DFT results

At the r²SCAN+rVV10 level, CsTlIBr (space group R3m) shows an energy spacing of the two uppermost valence bands of 0.48 eV. According to r2SCAN, triclinic Mg2In3Sn2 (space group P-1, No. 2) has a second-order elastic constant C11 of 54.8 GPa, a second-order elastic constant C12 of 41.2 GPa, a second-order elastic constant C13 of 42.6 GPa, a second-order elastic constant C22 of 60.2 GPa, a second-order elastic constant C23 of 37.5 GPa and a second-order elastic constant C33 of 56.7 GPa.